First-principles data

[DFT-PBE] Mg2P3O6F7 (space group R32): E_f = -2.67 eV per atom